First-principles data

| crystal | theory | E − E_start [eV] |
|---|---|---|
| Ge: germanium with 3 O added, structure 901823 | PBEsol | -4.38 |
| SiC: 4H-SiC with 4 C added and 1 Si removed, in charge state −2, structure a9c5e3 | PBEsol | -8.40 |
| Si: the Si(001) surface with 1 Al and 3 N added, structure dd8186 | r2SCAN | -1.26 |
| MgO: MgO with 1 C, 1 O and 3 H added, and 1 Mg removed, in charge state +1, structure fd019d | PBEsol | 0.02 |
| SiO2: α-quartz with 1 N and 3 O added, in charge state −1, structure bf0919 | PBEsol | -1.85 |
| HfO2: the (−111) surface of monoclinic HfO2 with 2 F and 1 H added, structure a30c7d | PBEsol | -2.05 |
| AlN: AlN with 1 Ge, 1 O and 1 H added, and 1 Al and 2 N removed, structure 28b643 | PBEsol | 0.28 |
| ZrO2: monoclinic ZrO2 with 1 C and 2 Si added, and 2 Zr removed, structure da3343 | PBEsol | -0.93 |
| Al2O3: α-Al2O3 with 1 Al and 1 H added, in charge state +2, structure be9a86 | PBEsol | 1.08 |
| GaN: GaN with 2 C and 1 Si added, and 1 Ga and 1 N removed, in charge state +2, structure 86bca1 | PBEsol | -1.31 |
| Ru: the Ru(0001) surface with 2 Cl and 1 Cu added, and 1 Ru removed, structure 14f421 | PBEsol | -0.33 |
| C: diamond with 1 B and 1 S added, and 4 C removed, structure 20b916 | PBEsol | 0.38 |
| TiN: the TiN(001) surface with 2 Al added and 1 N removed, structure 03ae83 | PBEsol | 1.08 |
| Cu: the Cu(100) surface with 1 Cu, 1 O and 1 H added, structure fe292b | PBEsol | -0.97 |
| InP: InP with 2 C and 2 O added, and 1 In and 1 P removed, in charge state −2, structure ef2d87 | PBEsol | -3.30 |
| MoS2: monolayer MoS2 with 3 H added and 1 S removed, structure 3c6964 | PBEsol | -0.60 |
| MoSe2: monolayer MoSe2 with 1 Mo, 1 Ti and 1 H added, structure b249c3 | PBEsol | -0.53 |
| WSe2: monolayer WSe2 with 2 O and 1 H added, and 1 Se removed, structure 3ef0a7 | PBEsol | -1.55 |